{"formula": "Sn2Si5", "sg": "P1, no. 1", "case": "point defect Al_Si (site 10 of 10), substitution level 1/20", "xc": "HSE06", "density of states within about 0.4 eV of the Fermi level [states/eV per atom]": 0.098}
{"formula": "MoAs (molybdenum monoarsenide)", "sg": "P3m1, no. 156", "case": "point defect Bi_As, substitution level 1/18", "xc": "r2SCAN+SOC", "density of states within about 0.4 eV of the Fermi level [states/eV per atom]": 0.464}
{"formula": "Ti3SiGe2", "sg": "P63/mmc", "case": "Ta substituting for Ti (next to 6 Ge), 1 in 18", "xc": "r²SCAN", "density of states within about 0.4 eV of the Fermi level [states/eV per atom]": 0.370}
{"formula": "SrPd2Sb", "sg": "Pmmn, no. 59", "xc": "vdW-DF-C09", "density of states within about 0.4 eV of the Fermi level [states/eV per atom]": 0.441}